| Compound | Symmetry | Case | Theory | Remark | Result |
|---|---|---|---|---|---|
| monoclinic ZrO2 | - | Au dopant on a Zr site, charge -1 | r2SCAN meta-GGA | - | Bader charge of one Zr atom 3.2 Å from the defect center 2.65 e; average net Bader charge of 3 zirconium atoms at a distance of 3.6 Å from the defect centre 2.65 e; Bader charge of one Zr atom 3.7 Å from the defect center 2.66 e; Bader charge of one Zr atom 4.0 Å from the defect center 2.64 e |
| Ni2Al3 | P-3m1 | Zr diffusion via vacancies, on Al's site, paired with a vacancy of Al | r2SCAN meta-GGA | - | q_Bader(Zr) at the transition state 1.47 e; Zr magnetic moment at the saddle point 0 μ_B; relaxation volume at the saddle point 7.1 Å³; shortest Zr-Ni interatomic distance at the saddle point 2.46 Å; shortest Zr-Al interatomic distance at the saddle point 2.85 Å |
| monoclinic HfO2 | P21/c | pair made of a Zr dopant on a Hf site and a S dopant on an O site, charge +2, on the O site with 3 Hf at 2.04 to 2.14 Å, atom: Zr with 6 O at 2.03 to 2.28 Å and 1 S at 2.50 Å, part of the defect | r2SCAN meta-GGA | - | Zr Bader charge q (ground state) 2.56 e |
| Zr_Ru substitutional defect in amorphous Ru50Zr50 | - | mean over sites | r2SCAN meta-GGA | a learned potential made the glass | q_Bader(Zr) 0.88 e; Bader atomic volume of Zr 16.8 Å³; Zr magnetic moment 0 μ_B; dNN of Zr 2.54 Å |
| C | Fd-3m | Zr on C's site at the intrinsic stacking fault on (111), charge 0 | r²SCAN (VASP) | - | Bader charge on Zr at the site closest to the fault plane 1.9 e; closest zirconium–carbon contact at the position nearest the plane of the fault 1.930 Å; off-center displacement of Zr at the site closest to the fault plane 0.01 Å; QTAIM charge of Zr at a site remote from the fault 1.8 e; shortest Zr–C bond length far from the fault 1.886 Å; Zr off-site displacement (far from the fault plane) 0.45 Å |
| one Zr atom on a free-standing octahedral (1T) HfS2 monolayer missing one S atom from its upper face | - | where it lands from above | r²SCAN+rVV10 | - | q_Bader(Zr) 0.91 e; Hirshfeld magnetic moment of Zr 0.00 μ_B; total spin moment M_tot 0.0 μ_B; nearest-neighbour Zr–S distance 2.47 Å; nearest-neighbour Zr–Hf distance 2.98 Å |
| Ti2CN | I41/amd | Zr migration by the vacancy mechanism, an ordered alloy, on Ti's site, paired with a vacancy of Ti | r2SCAN meta-GGA | - | Bader charge of Zr in the lowest-energy configuration 2.08 e; local magnetic moment on Zr in the most stable configuration 0 μ_B; relaxation volume in the lowest-energy state 4.5 Å³; minimum Zr-N distance in the ground state 2.16 Å; minimum Zr-C distance in the ground state 2.18 Å |